Simulation summary

When the (001) surface plane of rock-salt lithium chloride [Fm$\bar{3}$m, #225] (thickness t = 7.7 Å) is calculated with DFT (PBEsol), the ionization potential is 7.02 eV.